Calculated properties

Au8Al in C2/m, neutral C interstitial, 27-atom cell; HSE06; average DOS within approximately ±0.4 eV of the Fermi level 0.250 states/eV per atom
rhombohedral Hf2 Rh1 V3 in #166; optB86b-vdW (remark: doubtful: the average over energy may be far from the value at the Fermi level itself, and can even change the other way); average DOS within approximately ±0.4 eV of the Fermi level 0.946 states/eV per atom